First-principles data

dissociative attachment process e + SiHF2I → H⁻ + SiF2I in the gas phase
functional: CCSD(T)//ωB97X-D3(BJ)
remark: not checked against measurements
reaction threshold energy from thermochemistry at 0 K: 3.27 eV

Al2=O• dangling bond near the a-Al2O3/1L MoS2 interface, 2.0 Å into the amorphous Al2O3 from interface 2
functional: TASK
remark: one site in one model; one charge is only metastable; the defect moves or rebonds away from this site; the same calculation in HSE06 missed its lab check
+1/0 transition energy above the valence-band top of single-layer MoS2: -0.57 eV

loss of one H atom from adsorbed CH3CH2C to the Rh(111) surface, leaving CH3CHC* and H*
functional: rev-vdW-DF2
remark: not checked against measurements
reaction energy at infinite separation of the adsorbed species: 0.09 eV

beta-N4Si3 in P63/m, nitrogen-on-silicon antisite (N_Si), net spin 1 μB at charge -2 and 0 μB at charge -3
functional: DFT-HSE06
(2-/3-) charge transition level above the VBM: 3.88 eV
(2-/3-) charge transition level below the CBM: 1.89 eV

pair of neutral Mn and Ta atoms in vacuum, lowest electronic state found, classical scattering by the repulsive part of the potential, by centre-of-mass energy
functional: scalar-relativistic LDA
remark: not checked against measurements
transport cross section at 100 eV: 3.72 Å²
transport cross section at 300 eV: 2.52 Å²
transport cross section at 1000 eV: 1.50 Å²
transport cross section at 3000 eV: 0.830 Å²

amorphous SiO2 with 4.1 OH per nm², reaction O-H* + Hf(OiPr)4 → O-Hf(OiPr)3* + iPrOH (Hf(OiPr)4 = tetraisopropoxohafnium) at a full inhibitor layer of bis(dimethylamino)dimethylsilane (bound by SiMe2(NMe2)2 + H* → SiC4H12N* + C2H7N; 2.1 per nm²), less one molecule per cell,, 1.45 nm² cell, gas at 10 Pa
functional: transition-state theory on ωB97M-V//r²SCAN+rVV10
remark: not checked against measurements; an unconfirmed saddle; crowded by its periodic images; one patch of a glass that a learned potential made; the reference layer relaxed to a lower form; the separated products may be too high; the slab has a lower form; with estimated vibrations
log10 of the net rate per site in s⁻¹ at 150 °C, for this reaction in the absence of competing ones: 4.1
log10 of the net rate per site in s⁻¹ at 250 °C, for this reaction in the absence of competing ones: 4.1
log10 of the net rate per site in s⁻¹ at 350 °C, for this reaction in the absence of competing ones: 3.9

the reaction Ir(cod)(Cp)* + O* → Ir(Cp)* + cyclo[CH(O)CH2CH2CHCHCH2CH2CH]* on Ir(211), cod: 1,5-cyclooctadiene
functional: optB88-vdW//rev-vdW-DF2
remark: the same calculation in rev-vdW-DF2 missed its lab check; a much lower path may exist; only an estimate, as no saddle converged
ETS − EIS, with the reactants adsorbed separately as the initial state: 5.14 eV

bare TiN(100), reaction Ru(C6H6)(chd) → Ru(chd)* + C6H6* (Ru(C6H6)(chd) = (benzene)(1,3-cyclohexadiene)ruthenium) at a full inhibitor layer of aniline (bound by aniline → C6H6N* + ½ H2; 4.5 per nm²), less one molecule per cell,, 1.78 nm² cell, gas at 10 Pa
functional: transition-state theory on optB88-vdW//r²SCAN+rVV10
remark: not checked against measurements; from a constrained structure, not a true saddle; its electronic state is in doubt; with estimated vibrations
log10 of the rate constant from the adsorbed state in s⁻¹ at 250 °C: -16.4

InGaZnO4 in the amorphous state, O atom (bonded to 1 In, 2 Ga and 1 Zn; 2.65 Å from the defect) at an O vacancy holding two H (charge +2; as one H on metal and a hydroxyl; the missing O was bonded to 2 Ga and 1 Zn; nearest metals Ga at 2.0 Å, Zn at 2.1 Å, Ga at 2.5 Å, Ga at 3.1 Å and In at 3.4 Å)
functional: DFT-r2SCAN
remark: such values missed their lab check; a learned potential made the glass
¹⁷O quadrupole coupling constant (C_Q): 3.22 MHz
quadrupolar asymmetry parameter ηQ: 0.55

monoclinic ZrO2 in P21/c, Si on Zr's site, charge -1, spin 1/2, about C1 symmetry, nucleus: O with 1 Si at 1.69 Å and 2 Zr at 2.15 to 2.16 Å, 1.69 Å from the atom with the most spin
functional: r²SCAN on HSE06 geometries
¹⁷O quadrupolar coupling constant CQ: 2.17 MHz
Voronoi atomic spin population ρ: 0.045 electrons

a bilayer of H-WSTe (S-W-Te from the bottom) on WSe2 in AbA CaC stacking, sites lettered from the bottom, anions in capitals, strained to a common lattice
functional: HSE06-D3(BJ) on r²SCAN+rVV10 geometries
remark: not checked against measurements
ΔV (top vacuum − bottom vacuum): 1530.0 mV

the aqueous cleavage of the Ge-H bond of GeF3-H by F⁻, 3 further explicit waters, etchant at 1 mol/L, associative path
functional: ωB97M-V/SMD//B3LYP-D4
remark: this method missed its lab check; ωB97M-V's barriers for Ge and SiGe are far above those from measured etch rates
largest free energy barrier at 25 °C measured from the reactants or any preceding on- or off-pathway minimum: 96.2 kJ mol⁻¹
log10 k (Eyring, per bond, k in s⁻¹, 25 °C, 1 M etchant): -4.1
log_10 of the per-bond second-order Eyring rate constant (M⁻¹ s⁻¹) at 25 °C in the dilute limit: 0.4